Computed values

Task: estimate the DD-PBE0 on HSE06 geometries result for a pair made of Al substituting for Hf and a missing O atom in hafnium oxide (HfO2) in Pca2_1 (charge 0, spin 1/2, on the O site with 4 Hf at a mean 2.18 Å, about C1 symmetry, nucleus: Hf with 6 O at 2.03 to 2.25 Å, 3.42 Å from the atom with the most spin) (remark: the electron may be partly the host's own).
Answer: net spin within the atom's Voronoi cell 0.143 electrons